Computed values

* atomic Cl adsorbed on α-cristobalite SiO2(101) with 4.9 single silanols per nm², surface concentration 0.61E14 cm-2: ωB97M-V//r2SCAN+rVV10 (remark: the same calculation in r2SCAN+rVV10 missed its lab check) adsorption energy E_ads (negative = exothermic) -0.21 eV, E_ads (vs. ½ Cl2) 1.04 eV
* 4H-SiC (P63mc, #186), tantalum replacing silicon (Ta_Si), Si_k site, net magnetic moment 1 μB when the charge is 0 and 2 μB when it is -1: HISS (remark: such values missed their lab check) free-to-bound emission linewidth at 0 K (hole capture in charge state -1) 0.32 eV